DFT results

compound; system; functional; remark; number of free carriers per dopant in the host's bands
crystalline AlSb (F-43m) containing 6.25 Ge_Al impurities per hundred Al sites (1.1×10²¹ cm⁻³); periodic dopant array, charge state q = 0, cell fixed to the undoped r2SCAN+rVV10 lattice, no SOC; LAK on r²SCAN geometries; "not checked against measurements; one dopant per cell can't show mixed charge states"; 0.00
ZnO (space group P6_3mc) doped with 5.9×10²⁰ cm⁻³ of Be replacing 1.39% of the Zn atoms; non-SOC calculation, ordered array of neutral impurities, host at its undoped r2SCAN lattice constants; LAK on r²SCAN geometries; not checked against measurements; 0.00
crystalline InP (F-43m) containing 6.25 N_P impurities per hundred P sites (1.2×10²¹ cm⁻³); periodic dopant array, charge state q = 0, cell fixed to the undoped r2SCAN+rVV10 lattice, no SOC; TASK on r²SCAN geometries; not checked against measurements; 0.00
rutile GeO2 (P42/mnm) with Ce/(Ce+Ge) = 6.25% (2.2×10²¹ cm⁻³); neutral dopants repeated periodically, r2SCAN lattice constants of the undoped host, site symmetry mmm (D2h), SOC neglected; TASK on r²SCAN geometries; "not checked against measurements; another form is close in energy, and other methods may prefer it"; 0.00
O-substituted 2H-MoS2 (P63/mmc, 1% of S replaced, N_O = 3.7×10²⁰ cm⁻³); periodically doped bulk layered solid, neutral dopants, cell held at the pristine r2SCAN+rVV10 size and shape, no spin-orbit interaction; LAK on r²SCAN+rVV10 geometries; not checked against measurements; 0.00
HfS2 (P-3m1) with As on 1.04% of the S sites (3.1×10²⁰ cm⁻³); bulk layered crystal, periodic array of neutral dopants, at the undoped r2SCAN+rVV10 lattice, no spin-orbit coupling; r²SCAN on r²SCAN+rVV10 geometries; "not checked against measurements; one dopant per cell can't show mixed charge states"; 0.00
Nb_Hf-doped HfS2 (P-3m1) at 4.17% site fraction, 6.2×10²⁰ Nb/cm³; bulk layered crystal, periodic array of neutral dopants, at the undoped r2SCAN+rVV10 lattice, site symmetry 2/m, no spin-orbit coupling; r²SCAN on r²SCAN+rVV10 geometries; "not checked against measurements; another form is close in energy, and other methods may prefer it; one dopant per cell can't show mixed charge states"; 0.00
O-site-doped InGaZnO4 (R3m, Se/(Se + O) = 1.56 at.%, N_Se = 7.7×10²⁰ cm⁻³); Ga and Zn on distinct layers, neutral supercell dopants, site coordinated by 1 Ga + 3 Zn, host r2SCAN lattice constants, 3m site symmetry, SOC neglected; LAK on r²SCAN geometries; "not checked against measurements; another form is close in energy, and other methods may prefer it"; 0.00
P-substituted 2H-MoTe2 (P63/mmc, 1% of Te replaced, N_P = 2.6×10²⁰ cm⁻³); periodically doped bulk layered solid, neutral dopants, cell held at the pristine r2SCAN+rVV10 size and shape, no spin-orbit interaction; LAK on r²SCAN+rVV10 geometries; "not checked against measurements; one dopant per cell can't show mixed charge states"; 0.00
InGaZnO4 (R3m) with Lu on 11.1% of the Ga sites (1.4×10²¹ cm⁻³); crystal with Ga and Zn in separate layers, periodic array of neutral dopants, at the undoped r2SCAN lattice, no spin-orbit coupling; LAK on r²SCAN geometries; not checked against measurements; 0.00
cubic SrTiO3 (Pm-3m) with Mo on 3.7% of the Ti sites (6.2×10²⁰ cm⁻³); periodic array of neutral dopants, at the undoped r2SCAN lattice, site symmetry 4/mmm, no spin-orbit coupling; TASK on r²SCAN geometries; "not checked against measurements; another form is close in energy, and other methods may prefer it; one dopant per cell can't show mixed charge states"; 0.00
F-substituted 2H-WSe2 (P63/mmc, 2.08% of Se replaced, N_F = 6.7×10²⁰ cm⁻³); bulk layered, fixed cell of the undoped crystal (r2SCAN+rVV10), periodic neutral dopants, mirror-only m site, SOC excluded; r²SCAN on r²SCAN+rVV10 geometries; "not checked against measurements; another form is close in energy, and other methods may prefer it; one dopant per cell can't show mixed charge states"; 0.00